First-principles data

[HSE] ZrNAt (Pmmn): theoretical electronic band gap = 1.55 eV
[HSE] LiTlIrF6 (C2/c): theoretical electronic band gap = 2.07 eV
[HSE] C19H18O2 (Cc): theoretical electronic band gap = 3.89 eV
[r²SCAN] Bi2MnRhO8 (Cmmm): theoretical electronic band gap = 0.00 eV
[r²SCAN] Sr2Rh3CuZn4 (P-4m2): theoretical electronic band gap = 0.00 eV
[HSE] Mg3(SO4)2(OH)2 (P43212): theoretical electronic band gap = 7.77 eV
[r²SCAN] PdV2O6 (C2/m): theoretical electronic band gap = 0.38 eV
[r²SCAN] Mg8Ag2Sn (Imm2): theoretical electronic band gap = 0.00 eV
[r²SCAN] Bi2HgNpO8 (Cmmm): theoretical electronic band gap = 0.00 eV
[HSE] CeS4Cl4 (P-1): theoretical electronic band gap = 0.00 eV
[r²SCAN] Na3AlS3 (P2_1/c): theoretical electronic band gap = 3.65 eV
[HSE] Cs2La2CeSe6 (C2/m): theoretical electronic band gap = 2.14 eV
[HSE] CePaTi2O8 (I-4): theoretical electronic band gap = 1.69 eV
[HSE] Ba2SrO3 (Immm): theoretical electronic band gap = 3.54 eV
[HSE] ordered BaTe0.5S0.5 (R3m): theoretical electronic band gap = 2.42 eV
[HSE] γ-Bi2MoO6: theoretical electronic band gap = 3.21 eV [expt.: optical gap 2.77 eV (indirect-gap Tauc analysis, UV-Vis DRS Tauc plot)]
[r²SCAN] Sr3Mg7Sn4 (C2/m): theoretical electronic band gap = 0.00 eV
[r2SCAN+U] KNiFeF6 (P312): theoretical electronic band gap = 3.43 eV
[HSE] In2ZrF6 (P-3m1): theoretical electronic band gap = 1.47 eV
[HSE] Cs3Re2NCl10 (I4/mmm): theoretical electronic band gap = 2.15 eV
[HSE] Rb3NaU3S8 (R-3m): theoretical electronic band gap = 2.37 eV
[GW (G0W0 from r2SCAN)] Ca5Si2N6 (C2/m): theoretical electronic band gap = 4.22 eV
[HSE] MnP4O11 (P2_1/c): theoretical electronic band gap = 5.28 eV
[r²SCAN] Sc14HfAl (Amm2): theoretical electronic band gap = 0.00 eV